compound, symmetry, case, functional, remark, vacuum work function [eV]
NbW, -, "(111) film, about 7 Å thick, with Ta for the outermost Nb", DFT-PBEsol, -, 3.71
Ag2Cu, P4/nmm, "(100) surface, 9.9 Å film", DFT (LDA), -, 4.63
NbNiTe5, No. 63, "2D form, 1-layer-thick film", DFT-r2SCAN, -, 4.90
WSeTe, No. 12, "2D form, layer count 2", HSE06+D3(BJ), -, 4.67
(100)-oriented Au4Ag5In surface, No. 12, 14.5 Å thick film, HSE12, "doubtful: the k-mesh, or the interpolation on it, may be too coarse", 4.37
(110)-oriented CoPd4Al5 surface, No. 123, 6.3 Å thick film, HISS, doubtful, 4.90
Ta5Mo4, I4/mmm, "(110) surface, 20.4 Å film", DFT-r2SCAN, -, 4.76
(110)-oriented Nb3V surface, No. 225, 9.1 Å thick film, optB88-vdW, -, 4.25
(100)-oriented BaMgIn3 surface, No. 119, 9.5 Å thick film, DFT-PBEsol, -, 3.57
(11-20)-oriented SrCa2Zn2Si2 surface, No. 166, 4.2 Å thick film, DFT-PBEsol, -, 3.06
(100)-oriented SrIr2SnSb surface, No. 129, 8.8 Å thick film, HSE12s, -, 3.80
NbMo2Se6, No. 8, "2D form, layer count 2", HSEsol, -, 5.74
(11-20)-oriented PtCu2Al2 surface, No. 156, 6.1 Å thick film, DFT-HSE06, -, 4.60
Sc4TiAs5, -, "slab model of the (100) surface, around 8 Å thick, {310} surface in the parent cubic setting", DFT-PBEsol, -, 4.10
NbMo2Se4Te2, -, "Bi substituting for Mo (next to 6 Se) in a sheet, 1 in 6", DFT-PBEsol, -, 5.05
RhIn2, -, "slab model of the (10-10) surface, thickness: approx. 13 Å", v2-sregTM, -, 4.23
Ti2NbRu6Al3, P-3m1, "(10-10) surface, 11.1 Å film", DFT-PBEsol, -, 4.28
(11-20)-oriented Ba2AuSi surface, No. 160, 4.4 Å thick film, DFT-r2SCAN, -, 2.43
(110)-oriented HfAlC2 surface, No. 123, 11.3 Å thick film, MGGAC, -, 4.44
(100)-oriented YMn2PN surface, No. 63, 3.6 Å thick film, HSE12s, doubtful: this k-mesh is coarse for a metal, 3.80
(110)-oriented Mg2Rh surface, No. 139, 8.9 Å thick film, DFT-PBEsol, -, 4.07
Hf3Zr2S8Te2, -, "point defect Nb(Zr) (next to 6 S) in a sheet, 1-in-4 replacement", r2SCAN+SOC, -, 5.17
(101)-oriented CaZr4Zn5 surface, No. 123, 13.2 Å thick film, DFT-r2SCAN, -, 3.70
(101)-oriented MgTi surface, No. 129, 10.9 Å thick film, r2SCAN+rVV10, -, 3.66